the In2PAs(010) surface (space group Cm, monoclinic) (d_slab = 10.6 Å) was studied in PBEsol, where its computed minimum direct band gap equals 0.866 eV. the CsPdTe(010) surface (space group C2/m, monoclinic) (d_slab = 9.1 Å) was studied in HSE06, where its computed minimum direct band gap equals 0.560 eV. Within PBEsol, the La2YScO6(010) surface (space group P2_1/c, monoclinic) (d_slab = 8.9 Å) is found to have a computed minimum direct band gap of 3.403 eV. the Li2SrAsH(100) surface (space group Cmcm, orthorhombic) (d_slab = 8.4 Å) was studied in HSE06, where its computed minimum direct band gap equals 2.069 eV. Within PBEsol, the CsPdO6I(11-20) surface (space group P312, trigonal) (d_slab = 7.7 Å) is found to have a computed minimum direct band gap of 0.164 eV. the Ga4Al2AsSb5(100) surface (space group C2, monoclinic) (d_slab = 19.2 Å) was studied in r²SCAN, where its computed minimum direct band gap equals 0.833 eV. Within HSE06, caesium metavanadate (space group Pbcm, orthorhombic) is found to have a computed minimum direct band gap of 4.646 eV. Within mTASK, the MgCu2Se2(11-20) surface (space group R-3m, rhombohedral) (d_slab = 15.7 Å) is found to have a computed minimum direct band gap of 1.714 eV. Within HISS, the orthorhombic silver indium diselenide(100) surface (d_slab = 11.0 Å) is found to have a computed minimum direct band gap of 1.945 eV. In the lab, bulk AgInSe2 (chalcopyrite, I-42d) shows a band gap of 1.2 eV (direct). Within HSE03, PtGeTe (space group Pca2_1, orthorhombic) is found to have a computed minimum direct band gap of 0.738 eV. RuAsTe (space group P2_1/c, monoclinic) was studied in LDA, where its computed minimum direct band gap equals 1.192 eV. Within HSEsol, the Rb2NaAs(10-10) surface (space group P6_3/mmc, hexagonal) (d_slab = 9.3 Å) is found to have a computed minimum direct band gap of 0.331 eV. Within HSE06, the LaAuS2(10-10) surface (space group R-3m, rhombohedral) (d_slab = 7.7 Å) is found to have a computed minimum direct band gap of 0.697 eV. Within r²SCAN, Cs2TlSb (space group Imm2, orthorhombic) is found to have a computed minimum direct band gap of 0.721 eV. The (100) surface of Ag2AlBO4 (space group I-4) (9.6 Å film) was studied in HSE06, where its computed minimum direct band gap equals 2.661 eV. The (010) surface of MgCu2SiSe3Te (space group Cm) (16.3 Å film) was studied in HISS, where its computed minimum direct band gap equals 2.793 eV. the ST12 germanium(100) surface (slab thickness 8.9 Å, H-passivated) was studied in r²SCAN, where its computed minimum direct band gap equals 1.383 eV. the In3AlAs4(11-20) surface (space group P3m1, trigonal) (d_slab = 6.3 Å) was studied in HSE06, where its computed minimum direct band gap equals 1.626 eV. The (010) surface of Ta2SnO6 (space group C2/m) (7.7 Å film) was studied in HISS, where its computed minimum direct band gap equals 4.062 eV. Within HISS+SOC, RbLiGeF6 (space group P312, trigonal) is found to have a computed minimum direct band gap of 9.965 eV. Within rSCAN, the Hg3SeTe2(100) surface (space group I-4m2, tetragonal) (d_slab = 9.1 Å) is found to have a computed minimum direct band gap of 0.731 eV. Within r2SCAN+D3(BJ), a two-dimensional structure of arsenic(III) selenide (space group C2/m, monoclinic) (2-layer-thick film) is found to have a computed minimum direct band gap of 0.967 eV. Experimentally, bulk As2Se3 (phase not stated) has a smallest direct gap of 2.0 eV (single crystal, 300 K, optical absorption). Within HISS, the CsRbBr2F2(100) surface (space group I4mm, tetragonal) (d_slab = 8.3 Å) is found to have a computed minimum direct band gap of 3.715 eV. ZrTiSnS6 (space group R3, rhombohedral) was studied in HSE06+D3(BJ), where its computed minimum direct band gap equals 1.555 eV and its reciprocal of the direction-averaged inverse hole effective mass equals 0.697 m0.